We ran HSE on an O vacancy with added NH near the interface of amorphous HfO2 on amorphous In2O3 (2.4 Å into the amorphous In2O3 from interface 1) (remark: one site in one model; a metastable level; the glass itself may hold the carrier; the passivant doesn't stay bonded at the defect; includes a wider rearrangement of the stack; this method missed its lab check) and found that its +4/+3 CTL referenced to the VBM of amorphous In2O3 is 1.39 eV.